surface-fluorinated monoclinic HfO2(-111) (F coverage: 18.3 atoms/nm²), reaction Hf* + 4 F* + Hacac(g) → Hf vacancy + HfF3(acac)(g) + HF(g) at a top Hf atom (originally bonded to 6 F; already out on the surface, 6.3 Å from its lattice site), rebuilt surface structure, A_cell = 1.31 nm² / RPBE//r2SCAN+rVV10 (remark: r2SCAN+rVV10 missed its lab check on which materials etch; the surface has many rebuilt forms, and lower ones may exist; the surface is metastable, as it has a lower form) / overall reaction energy per removed atom: 0.95 eV
(01-12) surface of α-AlF3 at its hexacoordinate site, reaction Al* + 3 F* + NH3(g) → Al vacancy + AlF3(NH3)(g) at a top Al atom (originally bonded to 6 F), 1.92 nm^2 surface supercell / HSE06-D3(BJ)//r2SCAN+rVV10 (remark: not checked against measurements) / overall reaction energy per removed atom: 3.48 eV